Simulation summary

DFT-r2SCAN gives a 180° domain wall on the (010) plane of Pca2_1 ZrO2 (with the tetragonal pattern kept and the polar layers shifted by half a cell, at +1% biaxial strain across the polar axis) (remark: not checked against measurements) a domain wall energy per unit area of 227 mJ/m², an Em of the whole wall for one step, with O retained in its cation tetrahedron of 49.3 mJ/m² and a change in polarization across the wall, with oxygen staying in its cation tetrahedron of 94.6 μC/cm2.
r²SCAN+rVV10 predicts that a single adsorbed cobalt atom on (0001)-oriented ruthenium strained 1.5% in biaxial tension (remark: not checked against measurements) has an Ea for hopping along the fast-diffusion direction of 0.235 eV.
transition-state theory on optB88-vdW//r²SCAN+rVV10 gives the reaction N-H* + Ru(tmm)(CO)3 → N-Ru(CO)3(tmm·H)* (Ru(tmm)(CO)3 = tricarbonyl(trimethylenemethane)ruthenium) at a full inhibitor layer of trichloro(propyl)silane (bound by Si(nPr)Cl3 + H* → SiC3H7Cl2* + HCl; 2.6 per nm²), less one molecule per cell, on amorphous Si3N4 with 4.3 NH2 and 4.3 NH per nm² (1.16 nm² cell, gas at 10 Pa) (remark: not checked against measurements; from a constrained structure, not a true saddle; its edge-sharing tetrahedra may be unusually reactive; one patch of a glass that a learned potential made; the slab has a lower form; the true top may be higher; with estimated vibrations) a log10 of the forward rate constant from the adsorbed state (s⁻¹) at 250 °C of -1.7.
ωB97M-V/SMD//B3LYP-D4 with no outer waters and a literature proton hydration energy gives the aqueous half-reaction [Cu(NO2)(H2O)5]⁺ + e⁻ ⇌ [Cu(NO2)(H2O)3] + 2 H2O (ligand, in any protonation state: nitrite) (remark: this method missed its lab check; the method's mean absolute error on like measurements is 0.49 V) a standard redox potential (vs. SHE) of 0.64 V.
DFT-HSE06 gives wurtzite Al0.75Sc0.25N co-doped with Ti on 8.33% of cation sites and C on 8.33% of anion sites (stress-free, one quasi-random Al32Sc12Ti4C4N44 cell, single domain) (remark: the same calculation in r2SCAN+rVV10 missed its lab check) a piezoelectric coefficient d33 of 20.7 pm/V, a piezoelectric coefficient d31 of -7.2 pm/V, a piezoelectric coefficient d15 of -1.7 pm/V and a d33,f with in-plane substrate clamping, along c of 11.93 pm/V.
PBEsol on r²SCAN+rVV10 geometries gives a (100)-cut slab of B1-AlN (Fm-3m) with 12 cationic layers and vacuum on both sides (bare) (remark: not checked against measurements) a surface energy σ (mean of both faces) of 1.51 J/m^2, a relative energy (bulk P63mc wurtzite taken as zero) of 334.6 meV per cation, an energy of the crystal that it was cut from relative to the bulk wurtzite (P63mc) phase of 207.2 meV per cation and a magnitude of the vacuum-level step across the film of 0.00 eV.
RPBE//rev-vdW-DF2 gives splitting of RhCl(PF3)* into RhCl* and PF3* on the (111) face of rhodium with preadsorbed iodine at 4.0 × 10¹⁴ cm⁻² (1.01 nm² cell) (remark: the barrier may be too high, as the path starts above the reactants' lowest state) a reaction barrier measured from the adsorbed reactant of 1.48 eV, an Ea,rev (from separately adsorbed products) of 1.40 eV and a transition-state destabilisation relative to the clean surface, both energies referenced to the gas (positive = less stable) of 1.40 eV.
DFT-PBEsol predicts that antisite disorder in Ru2Al3 (I4/mmm) (long-range order parameter 0.50, where 1 is ordered and 0 random) (remark: a cell changed shape, which a film might not allow) has a typical nearest-neighbour Ru–Ru separation of 2.73 Å, a typical nearest-neighbor distance from Ru to Al of 2.50 Å and a typical nearest-neighbour Al–Al separation of 2.64 Å.
DFT-r2SCAN gives an O atom (bonded to 3 In and 1 Ga; 2.79 Å from the defect) at an O vacancy holding one H (charge +1; as H on metal; the missing O was bonded to 4 In; nearest metals In at 2.1 Å, In at 2.2 Å, In at 2.3 Å, In at 3.0 Å and Ga at 3.3 Å) in amorphous In-Ga oxide (In:Ga = 3:1) (remark: such values missed their lab check; a learned potential made the glass) a ¹⁷O C_Q of 3.06 MHz and an asymmetry parameter η of the electric field gradient tensor of 0.56.
rev-vdW-DF2//r²SCAN+rVV10 predicts that dicarbonyl(cyclopentadienyl)(ethyl)ruthenium adsorbed on clean (001) surface of C54-type TiSi2 (1.57 nm² cell) (remark: not checked against measurements; includes a rearrangement of the surface; the adsorbed molecule has a nearly broken bond; the slab has a lower form) has an adsorption energy of the intact molecule, negative when bound of -2.55 eV.
HSE06 (relaxed in HSE06) predicts that an O vacancy in amorphous In-Ga-Zn oxide (In:Ga:Zn = 3:2:1) (174-atom sample no. 6) (remark: a learned potential made the glass; not checked against measurements; the RPA puts such levels lower in energy) has a thermodynamic (+2/0) level measured downwards from the conduction band minimum, with the site optimized separately for each charge state of -0.27 eV.
PBEsol + transition-state theory with r²SCAN vibrations gives the Lu adatom on Al/Lu-terminated C15 Al2Lu(110) (ideal cut, lowest-energy termination) (remark: the same calculation in r2SCAN missed its lab check on pure metals' adatoms; its lowest form is Lu on Al's site plus Al adatom; this ideal face wouldn't be stable in equilibrium) a log10[Dd (cm²/s)] along [-110] at T = 300 °C of -16.6, a log10(δD_s / cm³ s⁻¹) at 100 °C along [-110], stoichiometric crystal of -39.3, a log10(δD_s / cm³ s⁻¹) at 300 °C along [-110], stoichiometric crystal of -28.9 and a log10(δD_s / cm³ s⁻¹) at 400 °C along [-110], stoichiometric crystal of -26.0.